{"formula": "ZnAuRhTa", "sg": "P4mm", "xc": "r²SCAN", "interband part of Im ε(ω) at a photon energy of 0.5 eV": 84, "interband part of Im ε(ω) at a photon energy of 0.75 eV": 39, "interband part of Im ε(ω) at a photon energy of 1 eV": 42, "interband part of Im ε(ω) at a photon energy of 1.25 eV": 43, "interband part of Im ε(ω) at a photon energy of 1.5 eV": 28, "interband part of Im ε(ω) at a photon energy of 2 eV": 19}